Within r²SCAN, Sc2NiPt (Fm-3m, No. 225) is found to have a ρ_calc of 8.53 g cm⁻³, an energy above the convex hull of competing phases of 0 meV per atom, an E_coh of 5.50 eV per atom and a density of states at the Fermi level of 0.61 per eV per atom.
ScAl2C2 (P-3m1, No. 164) was studied in r²SCAN, where its ρ_calc equals 3.51 g cm⁻³, its energy above the convex hull of competing phases equals 92 meV per atom and its density of states at the Fermi level equals 0.21 per eV per atom.
LaCoSn2 (Cmcm, No. 63) was studied in r²SCAN, where its ρ_calc equals 7.56 g cm⁻³, its energy above the convex hull of competing phases equals 25 meV per atom, its E_coh equals 4.29 eV per atom and its density of states at the Fermi level equals 0.22 per eV per atom.
Within r²SCAN, ScAlH6 (R-3, No. 148) is found to have a ρ_calc of 1.68 g cm⁻³, an energy above the convex hull of competing phases of 168 meV per atom and an E_coh of 2.87 eV per atom.
Within GGA-PBEsol, BaCd2In2 (I4/mmm, No. 139) is found to have a ρ_calc of 7.06 g cm⁻³ and a density of states at the Fermi level of 0.46 per eV per atom.
Within r2SCAN+rVV10, BaCN2 (R3c) is found to have a ρ_calc of 3.80 g cm⁻³ and an E_coh of 5.80 eV per atom. When BaCN2 (orthorhombic, Pn21a or Pnma) is measured, the density is 3.11 g/cm³ (single crystal, X-ray density, X-ray diffraction).
Within r²SCAN, KNi2Te2 (I4/mmm, No. 139) is found to have a ρ_calc of 5.69 g cm⁻³, an energy above the convex hull of competing phases of 25 meV per atom, an E_coh of 3.40 eV per atom and a density of states at the Fermi level of 0.34 per eV per atom.
VP3 (Pnma) was studied in r²SCAN, where its ρ_calc equals 4.09 g cm⁻³, its energy above the convex hull of competing phases equals 103 meV per atom, its E_coh equals 4.13 eV per atom and its density of states at the Fermi level equals 0.21 per eV per atom.